DFT results

* AlSc₂YN₄ (#12), +1% biaxial strain in the (100) plane: DFT (PBE) d_max from Y to its first coordination shell 2.362 Å, lattice strain perpendicular to the (100) planes -0.467 %
* ordered Hf₀.₆Zr₀.₄N (#139): DFT (PBEsol) volume 11.5 Å^3/atom
* Ge3Si5 (Cmm2), at 2 GPa: GW (G0W0 from PBE) calculated E_gap 0.78 eV
* W2C (P-31m), -2.25% biaxial strain in the (0001) plane: DFT (r2SCAN) near-Fermi-level density of states (DOS, window half-width ≈ 0.2 eV) 0.570 states/eV per atom, strain-induced change in total energy 20.35 meV atom⁻¹, mean in-plane normal stress in the tension-positive convention -10.85 GPa
* ordered GaP₀.₅As₀.₅ (#115), +1% biaxial strain in the (100) plane, other dimensions held: DFT (r2SCAN) static ε_r 12.7
* Mo3B (Cmcm): DFT (r2SCAN) near-Fermi-level density of states (DOS, window half-width ≈ 0.2 eV) 0.607 states/eV per atom
* CoNiO₂ (#166), +1.5% biaxial strain in the (0001) plane: MACE-MPA-0 (machine-learned potential) volume 10.7 Å^3/atom
* FeCo (#8), +2.4% uniaxial strain along [100]: DFT (PBEsol) total magnetic moment per atom 2.16 Bohr magnetons per atom; vs experiment: unstrained FeCo (CsCl type (B2), Pm-3m): saturation moment per atom 2.35 μB (atomically ordered)